Q: What does r²SCAN give for Ca on Si's site in RuSi in Pm-3m?
A: The Ca Bader charge is 1.11 e, the local magnetic moment on Ca is 0 μB, the V<sub>rel</sub> is 7.8 Å³, the nearest Ca–Ru separation is 2.65 Å and the nearest Ca–Si separation is 2.92 Å.

Task: estimate the r²SCAN result for Ca migration by the vacancy mechanism in Rh in Fm-3m (on Rh's site, paired with a vacancy of Rh).
Answer: Bader charge of Ca in the lowest-energy configuration 1.24 e, m_Ca, lowest-energy state 0 μB, relaxation volume Ω<sub>rel</sub> of the lowest-energy state 3.1 Å³ and shortest Ca–Rh interatomic distance in the most stable configuration 2.66 Å